Ti3MoRh2 in P4/mmm, (110) slab, 4.4 Å thin film by HSE06 => calculated band gap 0.00 eV
In5Ga3As8 in Pm, In_i^0 center, supercell of 32 atoms by HSE06 => calculated gap between filled and empty levels 0.000 eV
RbPdCuF5 in Imma, V_Pd^0 center, supercell of 32 atoms by vdW-DF2 => density of states within about 0.4 eV of the Fermi level 0.321 states/eV per atom, spin polarisation near the Fermi level -20.08 %, net spin moment of the cell 1.105 μB, largest spin moment on one atom 0.731 μB
K2NaBi in P63/mmc, V_Na^0 center, supercell of 32 atoms by r²SCAN => net spin moment of the cell 1 μB, largest spin moment on one atom 0.203 μB
Nb6WPt in I4/mmm, (100) slab, 9.2 Å thin film by PBEsol => calculated band gap 0.00 eV
Hf6Ta2Si2GeC in C2 by optB86b-vdW (remark: doubtful: it includes the strain energy of another functional's geometry) => energy of mixing from Hf3TaSiGe and Hf3TaSiC in the Aem2 structure 52.38 meV/atom
Sc4Ni6Sn3Ge in Pm by MACE-MPA-0 (machine-learned potential) => formation energy -0.61 eV/atom
dinickel silicide in P-62m by vdW-DF-cx (remark: doubtful: the average over energy may be far from the value at the Fermi level itself, and can even change the other way) => density of states within about 0.4 eV of the Fermi level 0.425 states/eV per atom
CuSbSe in Pmn21, (100) slab, 5.7 Å thin film by vdW-DF-cx (remark: doubtful: it includes the strain energy of another functional's geometry) => surface energy 0.68 J/m2
Hg3ZnTe4 in I-42m by HSE06 => calculated widest gap near the Fermi level 0.390 eV, calculated gap between filled and empty levels 0.390 eV
L21 TiFe2Sn by r2SCAN+rVV10 => onset of strong absorption (10 per μm) 1.092 eV, reflectance at 589 nm 60.38 %, refractive index at 589 nm 5.510, extinction coefficient at 589 nm 3.640, refractive index at 193 nm 1.674, extinction coefficient at 193 nm 1.806
V7Cr in I4/mmm, (100) slab, 4.2 Å thin film by r2SCAN+rVV10 => surface energy 3.02 J/m2
Cd5S3SeTe in Imm2, (100) slab, 6.4 Å thin film by r²SCAN => surface energy 0.41 J/m2
Ba2CuO3 in Immm, Sn substituting for Cu, 1 in 5 by rMS-RPBEl (remark: doubtful: it includes the strain energy of another functional's geometry) => substitution energy -0.23 eV
Sb4SeTe5 in Cm, V_Te^0 center (site 1 of 5), supercell of 30 atoms by HSE06+D3 => calculated widest gap near the Fermi level 0.339 eV, calculated gap between filled and empty levels 0.339 eV
nickel carbodiimide in Cmcm, O_N center, 1 out of 16 by HSE06 (remark: doubtful) => calculated widest gap near the Fermi level 0.870 eV
MgMoF6 in C2/m, atomically thin sheet, 1-layer by vdW-DF-C09 => cleavage energy 0.40 J/m2
NiAgCu5 in I4mm by HSE06 (remark: doubtful: it includes the strain energy of another functional's geometry) => formation energy 0.10 eV/atom
La2Cu5PdAl in Cm by PET-OMat-S (machine-learned potential) (remark: doubtful: the cell and its end members may not have kept one structure) => energy of mixing from La2Pd6Al and La2Cu6Al in the P-3m1 structure 5.815 meV/atom
Ga2AlP3 in P3m1, Zn substituting for Al (site 1 of 2), 1 in 8 by LDA (remark: doubtful: it includes the strain energy of another functional's geometry) => substitution energy 1.43 eV
Mg6CrMnO8 in P4/mmm, V_Mg^0 center (site 1 of 3), supercell of 32 atoms by HSE06 => density of states within about 0.4 eV of the Fermi level 0.041 states/eV per atom, spin polarisation near the Fermi level 100 %, net spin moment of the cell 16 μB, largest spin moment on one atom 4.295 μB
Ca2Ni3O8 in C2/m, (110) slab, 10.0 Å thin film by r2SCAN+rVV10 => ionization energy 5.43 eV
TiSiNbGe3 in C2, (100) slab, 6.4 Å thin film by mBEEF => work function 4.40 eV
ScIn4AlN6 in P3m1, Ga_In center (site 3 of 4), 1 out of 16 by LDA => calculated widest gap near the Fermi level 0.693 eV, calculated gap between filled and empty levels 0.693 eV